First-principles data

Task: estimate the hybrid DFT (HSE06) result for trigonal Al3NPAs (P3m1) (uniaxially strained by -1% along [1-100]).
Answer: volume 17.4 Å^3/atom

Task: estimate the LAK result for monoclinic InKRb2I2Br2 (P2/m).
Answer: mixing energy relative to Rb2KInBr4 and Rb2KInI4 in the P2/m structure 21.37 meV per atom

Task: estimate the DFT-PBEsol result for tetragonal AlIn2NAs2 (I-4m2) (remark: without LO-TO splitting).
Answer: top zone-centre optical mode 420 cm⁻¹

Task: estimate the DFT-PBEsol result for monoclinic Ag2La2O5 (C2/m).
Answer: near-Fermi-level density of states (DOS, window half-width ≈ 0.2 eV) 0.281 states/eV per atom, shear modulus (VRH average) 40.69 GPa, polycrystalline Young's modulus (Hill) 108.7 GPa, Poisson's ratio from the Hill-averaged bulk and shear moduli 0.336, polycrystalline longitudinal elastic wave velocity vl 4.810 km s⁻¹ and polycrystalline transverse sound velocity 2.389 km s⁻¹